Calculations on a neutral Bi interstitial in YRh2Bi2 in Pmmn (30-atom cell) with revTPSS yield a density of states within about 0.4 eV of the Fermi level of 0.551 states/eV per atom. With optPBE-vdW, we obtain for the Bi_Sn defect in Ag6InSn in P-6m2, hexagonal (substituted fraction x = 1/6) a density of states within about 0.4 eV of the Fermi level of 0.309 states/eV per atom. With HSE06, we obtain for B substituting for C (next to 3 Ta and 3 V) in TiTa2VC3 in R3m (1 in 12) (remark: doubtful: the average over energy may be far from the value at the Fermi level itself, and can even change the other way) a density of states within about 0.4 eV of the Fermi level of 0.405 states/eV per atom. With r2SCAN, we obtain for Sc3Ru2Ir in P4/mmm a density of states within about 0.4 eV of the Fermi level of 0.628 states/eV per atom.